crystal & space group & system & functional & remark & result \\
\hline
a-SiO$_2$ (normal density, bond-switching model) & - & one NH3 molecule & rev-vdW-DF2 on r²SCAN+rVV10 geometries & not checked against measurements; the glass is a bond-switching model & solution energy at the lowest site (from the free gas, negative if bound, median over 5 cells) -0.73 eV \\
hydroxylated α-Al2O3(1-102), with 4.1 terminal OH and 4.1 bridging OH per nm² & - & reaction O-H* + HfCl4 → O-HfCl3* + HCl (first ligand exchange), slab model with a 1.22 nm² lateral cell & RPBE//r²SCAN+rVV10 & not checked against measurements & adsorption energy before reaction (negative if bound) -0.65 eV; reaction energy (from the separated reactants to the separated products) -0.37 eV; reaction energy (from the separated reactants to the separated products, at the best site found) -0.25 eV; reaction energy (from the separated reactants to the adsorbed products, before desorption) -0.08 eV; desorption energy of the gaseous product -0.29 eV \\
c-silicon & - & Li interstitial adjacent to a substitutional B dopant, charge 0, C3v symmetry, atom: the defect's Li, with 1 B and 9 Si as neighbours & DFT-r2SCAN & - & on-site force constant (stiffest axis, with all other atoms held) 4.76 eV/Å²; on-site force constant (middle axis, with all other atoms held) 4.71 eV/Å²; on-site force constant (softest axis, with all other atoms held) 4.51 eV/Å² \\
B20 CoSi(001) / one sheet of graphene / B20 CoSi(001) junction & - & bottom first, surface-cell ratio 4:15:4, strained no more than 1.5%, each crystal rotated 7° then 7° from the previous one measured between close-packed rows, zigzag rows of the sheet & r²SCAN + Landauer transport & this method missed its lab check on sharp joins of pure metals; an idealized interface; sensitive to the cell, as the crystal has few channels; its magnetic state is unsure; a lower structure may exist & specific resistance of one spin channel alone (spin up) 1420 fΩ m²; specific resistance of one spin channel alone (spin down) 1710 fΩ m² \\
SiO$_2$/Si$_{0.75}$Ge$_{0.25}$(001) strained to Si & - & O atom (bonded to 2 Si at 1.64 Å with an angle of 133°; 2.3 Å from the defect's centre; 0.4 Å into the amorphous SiO2 from the interface) at a regular Si-Si bond (charge 0; 1.4 Å into the Si0.75Ge0.25 from the interface) in a stack & PBEsol ΔSCF on HSE06 geometries & atoms' shifts narrowly missed their lab check; one small model of the interface; the alloy is an ordered stand-in; atoms move off their sites & core-level O 1s binding-energy shift (relative to the same atom without the defect) 0.62 eV; initial-state part of the O 1s shift (relative to the same atom without the defect) 0.26 eV; final-state (screening) part of the O 1s shift (relative to the same atom without the defect) 0.36 eV \\
the aqueous cleavage of the Si-Ge bond of Si(GeH3)(OH)2-GeH3 (a cluster model of SiGe) by water & - & 3 further explicit waters, in pure water, associative path & PBE0-D3(BJ)/SMD//B3LYP-D4 & this method missed its lab check & Gibbs energy of the reactant complex relative to the separated reactants (25 °C) 6.1 kJ/mol; Gibbs energy of the first intermediate relative to the separated reactants (adduct, 25 °C) 67.9 kJ/mol; Gibbs energy of the second transition state relative to the separated reactants (Si-Ge breaks, 25 °C) 73.5 kJ/mol; Gibbs energy of the second intermediate relative to the separated reactants (with the bond broken and a new group on the center, 25 °C) 51.6 kJ/mol; Gibbs energy of the product complex relative to the separated reactants (25 °C) -64.6 kJ/mol \\
AgO & P42/mmc & - & DFT-PBEsol & - & lattice constant a 3.229 Å; lattice constant c 5.480 Å \\
gas-phase dissociative ionization e⁻ + GeMe(CF3) → GeMe⁺ + CF3 + 2 e⁻ & - & - & r²SCAN-D4//ωB97X-D3(BJ) & not checked against measurements & thermochemical threshold energy at 0 K 9.73 eV \\
gaseous Ge(OH)(Me-amd) & - & name: (N,N'-dimethylacetamidinato)(hydroxo)germanium & ωB97M-V without VV10//ωB97X-D3(BJ) & not checked against measurements & mean static electronic polarizability 15.5 Å³ \\
reduced-density amorphous InGaZnO$_4$ (ρ = 5.53 g cm⁻³) & - & Ga atom (with a share of the trapped electrons; neighbours O at 1.88, 1.91 and 1.93 Å; nearest metal In at 2.62 Å; 3.0 Å from the defect) at interstitial H (charge -1; as a hydroxyl; nearest metals Ga at 2.6 Å, Ga at 2.7 Å, Zn at 2.8 Å, In at 2.9 Å and In at 3.0 Å) & r²SCAN ΔSCF & not checked against measurements; a learned potential made the glass; metals trap two of the electrons, and in HSE06 such forms are almost never as stable as charge +1; includes a lasting rearrangement of the glass; without the cell's charged background, about 0.2 eV higher per unit of positive charge & core-level Ga 2p binding-energy shift (relative to its element's mean in the defect-free film) -0.30 eV \\
a-SiCN:H with 39 at.% H (modeled as Si$_{36}$N$_{22}$C$_{28}$H$_{54}$) & - & reaction Si-H + NH3 → Si-NH2 + H2 of one molecule with one Si-H bond, lowest value found among bonds of this type & r²SCAN on r²SCAN+rVV10 geometries & the same calculation in r2SCAN+rVV10 missed its lab check on reaction energies; the glass is a bond-switching model & reaction energy (from the free gas and the empty glass, with the by-product removed to the gas, negative if favourable) -0.55 eV \\
Ge dangling bond (backed by two Si and one Ge) with added F near the interface of SiO2 on relaxed Si0.25Ge0.75(001) & - & Si$_{0.25}$Ge$_{0.75}$ side of interface 1, d = 0.9 Å & HISS & one site in one model; shallow levels aren't counted; a lower structure may be missing & stable charge across the gap of Si0.25Ge0.75 0.00 e \\
surface reaction CH$_3$CH_ads → CH$_3$C_ads + H_ads on single-crystal Ru(10$\bar{1}$5) & - & - & rev-vdW-DF2 & not checked against measurements & reaction energy (each species adsorbed separately) -0.58 eV \\
amorphous Si$_3$N$_4$ film surface with NH$_2$ and NH site densities of 4.3 and 4.3 nm⁻², respectively & - & reaction Mo(PhEt)2 → Mo(PhEt)* + PhEt (Mo(PhEt)2 = bis(ethylbenzene)molybdenum), 1.16 nm² periodic slab, gas held at 10 Pa & transition-state theory on rev-vdW-DF2//r²SCAN+rVV10 & this method missed its lab check on sticking probabilities; a lower path may exist; an upper limit; crowded by its periodic images; from a constrained structure, not a true saddle; its edge-sharing tetrahedra may be unusually reactive; one patch of a glass that a learned potential made; the slab has a lower form; with estimated vibrations & Arrhenius activation energy of the reaction from the adsorbed state (250 °C) 1.83 eV; log10 of the rate constant of the reaction from the adsorbed state in s⁻¹ (250 °C) -6.5 \\
Ga-doped InAs (F-43m, 6.25% of In sites substituted, 1.1×10²¹ cm⁻³) & - & periodic doping, neutral charge state, lattice vectors held at pristine r2SCAN+rVV10 values, SOC off & TASK on r²SCAN geometries & not checked against measurements & band velocity relative to the undoped band's (corrected for the array's band folding, conduction band, at the level that one electron per dopant would reach) 1; spectral weight kept by the unfolded band (conduction band, at the level that one electron per dopant would reach) 98 %; share of the band on Ga (conduction band, at the level that one electron per dopant would reach) 4.7 %; share of the band on the replaced atom before doping (conduction band, at the level that one electron per dopant would reach) 3.2 % \\
wurtzite gallium nitride & - & W interstitial, charge +3, spin 1/2, about Cs symmetry, nucleus: Ga with 4 N at 1.88 to 2.10 Å and 1 Ga at 2.49 Å, 3.75 Å from the atom with the most spin, mean of 2 alike & PBEsol on HSE06 geometries & the isotropic part lacks core polarization & isotropic ⁶⁹Ga hyperfine coupling a 37.2 MHz; axial ⁶⁹Ga hyperfine coupling b (A∥ = a + 2b) 1.55 MHz \\